Calculations on the H_O defect (site 2 of 5) in coesite (silica) in C2/c, no. 15 (1 in 16) with r2SCAN+rVV10 yield a net spin magnetisation per cell of 1 μ_B and a highest spin moment of any atom of 0.215 μ_B.
With LDA, we obtain for the Sn_Ga defect in AgZn2GaSe4 in Pm, no. 6 (1 in 4) (remark: doubtful: the moment doesn't fit the electron count, so bands are partly filled on this k-mesh) a net spin magnetisation per cell of 0.864 μ_B and a highest spin moment of any atom of 0.164 μ_B.
Calculations on the H_i^0 defect in SrCoSeO6 in P312, no. 149 (27-atom cell) with HSE06 yield a net spin magnetisation per cell of 2 μ_B and a highest spin moment of any atom of 0.921 μ_B.
Calculations on the Re_Sr defect (9-fold site) in Ruddlesden–Popper Sr3Ti2O7 (1 in 12) with BLYP yield a net spin magnetisation per cell of 1.009 μ_B and a highest spin moment of any atom of 0.847 μ_B.
Calculations on the V_Na^0 defect (site 3 of 3) in sodium sulfite in P-3, no. 147 (36-atom cell) with PBEsol yield a net spin magnetisation per cell of 1 μ_B and a highest spin moment of any atom of 0.121 μ_B.
With PBEsol+D3(BJ), we obtain for the V_I^0 defect in AgC4NH3I in P-1, no. 2 (60-atom cell) a net spin magnetisation per cell of 0.954 μ_B and a highest spin moment of any atom of 0.028 μ_B.
Calculations on the Zn_V defect in MgVO3 in Cmcm, no. 63 (12.5% Zn) with r2SCAN yield a net spin magnetisation per cell of 5 μ_B and a highest spin moment of any atom of 0.741 μ_B.
Calculations on the V_N^0 defect (site 7 of 8) in ordered Sc0.5In0.125Ga0.375N in P3m1, no. 156 (48-atom cell) with PBEsol (remark: doubtful: the moment doesn't fit the electron count, so bands are partly filled on this k-mesh) yield a net spin magnetisation per cell of 0.875 μ_B and a highest spin moment of any atom of 0.060 μ_B.